Calculated properties

1. C on O's site with added H near the interface of amorphous Al2O3 on amorphous InGaZn4O7, 0.3 Å into the amorphous Al2O3 from interface 1: HISS (remark: one site in one model; the passivant doesn't stay bonded at the defect; a nearby site is lower; a lower state of another sort isn't counted; includes a wider rearrangement of the stack; an unsure charge correction; the same calculation in HSE06 missed its lab check) transition level above valence band of amorphous InGaZn4O7 (+7/+3) 2.43 eV
2. regular O atom (as a self-trapping site) near the interface of amorphous HfO2 on amorphous InGaZn4O7, interface 1, depth 3.7 Å into a-HfO2, 2 hafnium neighbors: DFT-HSE06 (remark: one site in one model; a metastable level; this method missed its lab check) transition level above valence band of amorphous InGaZn4O7 (+2/+1) 1.17 eV, transition level below conduction band of amorphous InGaZn4O7 (+2/+1) 1.30 eV, transition level above valence band of amorphous HfO2 (+2/+1) 0.98 eV, transition level below conduction band of amorphous HfO2 (+2/+1) 4.57 eV, transition level above valence band of amorphous InGaZn4O7 (+1/0) 1.10 eV, transition level below conduction band of amorphous InGaZn4O7 (+1/0) 1.37 eV